With PET-OMat-S (machine-learned potential), we obtain for the sodium aluminum sulfide NaAlS$_2$ (I-42d, #122) (remark: without LO-TO splitting) a highest phonon wavenumber at q = 0 (without LO–TO splitting) of 429 cm⁻¹. With SevenNet-l3i5 (machine-learned potential), we obtain for Nb$_3$Fe$_2$Ni intermetallic (I4/mmm, #139) (remark: without LO-TO splitting) a highest phonon wavenumber at q = 0 (without LO–TO splitting) of 207 cm⁻¹. With DFT (PBEsol), we obtain for Ta$_8$Ru$_3$Mg intermetallic (P4/mmm, #123) (remark: without LO-TO splitting) a highest phonon wavenumber at q = 0 (without LO–TO splitting) of 293 cm⁻¹. Calculations on the zirconium rhodium arsenide ZrRhAs (P4/nmm, #129) with DFT (PBEsol) (remark: without LO-TO splitting) yield a highest phonon wavenumber at q = 0 (without LO–TO splitting) of 251 cm⁻¹. Calculations on Ta2Ir5RuC4 (I4/mmm) with MACE-MPA-0 (machine-learned potential) (remark: without LO-TO splitting) yield a highest phonon wavenumber at q = 0 (without LO–TO splitting) of 371 cm⁻¹. With MACE-MPA-0 (machine-learned potential), we obtain for the strontium vanadium antimonide SrVSb$_2$ (R-3m, #166) (remark: doubtful: it relaxed to a cell whose proportions differ from the given one's by over 8%; without LO-TO splitting) a highest phonon wavenumber at q = 0 (without LO–TO splitting) of 171 cm⁻¹. Calculations on CaCdOS (P6$_3$mc, #186) with MACE-MPA-0 (machine-learned potential) (remark: without LO-TO splitting) yield a highest phonon wavenumber at q = 0 (without LO–TO splitting) of 531 cm⁻¹. With MACE-MPA-0 (machine-learned potential), we obtain for Y$_4$AgAuZn$_2$ intermetallic (Pmm2, #25) (remark: without LO-TO splitting) a highest phonon wavenumber at q = 0 (without LO–TO splitting) of 143 cm⁻¹. Calculations on K3OsS4 (I4/mmm) with MACE-MPA-0 (machine-learned potential) (remark: doubtful: it relaxed to a cell whose proportions differ from the given one's by over 8%; without LO-TO splitting) yield a highest phonon wavenumber at q = 0 (without LO–TO splitting) of 388 cm⁻¹. With hybrid DFT (HSE06), we obtain for the tantalum cobalt boride TaCo$_3$B$_2$ (P6/mmm, #191) (remark: without LO-TO splitting) a highest phonon wavenumber at q = 0 (without LO–TO splitting) of 743 cm⁻¹. With rVV10, we obtain for C$_{10}$H$_{24}$Cu$_2$N$_4$O$_8$ (P-1, #2) (remark: not the ground state; without LO-TO splitting) a highest phonon wavenumber at q = 0 (without LO–TO splitting) of 3083 cm⁻¹. Calculations on ordered Ti$_{0.0625}$Zr$_{0.9375}$ (Pm-3m, #221) with DFT (PBEsol) (remark: without LO-TO splitting) yield a highest phonon wavenumber at q = 0 (without LO–TO splitting) of 186 cm⁻¹. Calculations on the chromium niobium zirconium nitride Cr$_3$NbZr$_2$N$_6$ (P3m1, #156) with PET-OMat-S (machine-learned potential) (remark: without LO-TO splitting) yield a highest phonon wavenumber at q = 0 (without LO–TO splitting) of 556 cm⁻¹. With DFT (PBEsol), we obtain for UIn (P4/mmm) (remark: without LO-TO splitting) a highest phonon wavenumber at q = 0 (without LO–TO splitting) of 151 cm⁻¹. With SevenNet-0 (machine-learned potential), we obtain for Sr2Bi2O7 (Imma) (remark: without LO-TO splitting) a highest phonon wavenumber at q = 0 (without LO–TO splitting) of 658 cm⁻¹. With PET-OMAD-S (machine-learned potential), we obtain for TlPbBr3 (Pm-3m) (remark: without LO-TO splitting) a highest phonon wavenumber at q = 0 (without LO–TO splitting) of 113 cm⁻¹. Calculations on B$_5$AlSb$_3$As$_3$ (P3m1, #156) with DFT (PBEsol) (remark: without LO-TO splitting) yield a highest phonon wavenumber at q = 0 (without LO–TO splitting) of 672 cm⁻¹. With DFT (PBEsol), we obtain for the lithium scandium selenide LiScSe$_2$ (P3m1, #156) (remark: without LO-TO splitting) a highest phonon wavenumber at q = 0 (without LO–TO splitting) of 379 cm⁻¹. With MACE-MPA-0 (machine-learned potential), we obtain for Mn$_8$Ga intermetallic (I4/mmm, #139) (remark: without LO-TO splitting) a highest phonon wavenumber at q = 0 (without LO–TO splitting) of 214 cm⁻¹. With DFT (PBEsol), we obtain for the strontium niobium boride SrNbB$_4$ (P6/mmm, #191) (remark: without LO-TO splitting) a highest phonon wavenumber at q = 0 (without LO–TO splitting) of 769 cm⁻¹. With PET-OMAD-S (machine-learned potential), we obtain for the magnesium mercury lead selenide MgHg$_2$Pb$_2$Se$_5$ (I-4m2, #119) (remark: without LO-TO splitting) a highest phonon wavenumber at q = 0 (without LO–TO splitting) of 272 cm⁻¹. With DFT (PBEsol), we obtain for the zirconium cobalt nickel silicide Zr$_2$Co$_3$NiSi$_4$ (C222, #21) (remark: without LO-TO splitting) a highest phonon wavenumber at q = 0 (without LO–TO splitting) of 509 cm⁻¹. With PET-MAD-S 1.6 (machine-learned potential), we obtain for the potassium sodium vanadium oxide KNa$_2$VO$_4$ (I-42m, #121) (remark: without LO-TO splitting) a highest phonon wavenumber at q = 0 (without LO–TO splitting) of 820 cm⁻¹. With rVV10, we obtain for C$_{10}$H$_6$O$_6$ (C2/c, #15) (at a pressure of 0.5 GPa) (remark: without LO-TO splitting) a highest phonon wavenumber at q = 0 (without LO–TO splitting) of 3223 cm⁻¹. With r2SCAN+D3(BJ), we obtain for InGaSeTe (R3m, #160) (remark: without LO-TO splitting) a highest phonon wavenumber at q = 0 (without LO–TO splitting) of 258 cm⁻¹. Calculations on RhNiAl$_2$ intermetallic (Fm-3m, #225) with MACE-MPA-0 (machine-learned potential) (remark: without LO-TO splitting) yield a highest phonon wavenumber at q = 0 (without LO–TO splitting) of 312 cm⁻¹. With PET-OMat-S (machine-learned potential), we obtain for the calcium vanadium manganese phosphide CaVMnP$_2$ (I-4m2, #119) (remark: without LO-TO splitting) a highest phonon wavenumber at q = 0 (without LO–TO splitting) of 378 cm⁻¹. Calculations on Nb$_2$TaAu$_2$ intermetallic (I4/mmm, #139) with hybrid DFT (HSE06) (remark: without LO-TO splitting) yield a highest phonon wavenumber at q = 0 (without LO–TO splitting) of 211 cm⁻¹. Calculations on Ni$_2$Co$_3$Pd$_2$ intermetallic (C2/m, #12) with EAM (force field) (remark: without LO-TO splitting) yield a highest phonon wavenumber at q = 0 (without LO–TO splitting) of 261 cm⁻¹. With PET-OMat-S (machine-learned potential), we obtain for the tungsten ruthenium nickel germanide WRuNi$_2$Ge$_2$ (P4mm, #99) (remark: without LO-TO splitting) a highest phonon wavenumber at q = 0 (without LO–TO splitting) of 283 cm⁻¹. Calculations on the strontium nickel antimonide Sr$_2$Ni$_3$Sb$_4$ (P-4m2, #115) with PET-OMat-S (machine-learned potential) (remark: without LO-TO splitting) yield a highest phonon wavenumber at q = 0 (without LO–TO splitting) of 228 cm⁻¹. Calculations on MoPd$_5$ intermetallic (Cmmm, #65) with DFT (PBEsol) (remark: without LO-TO splitting) yield a highest phonon wavenumber at q = 0 (without LO–TO splitting) of 225 cm⁻¹.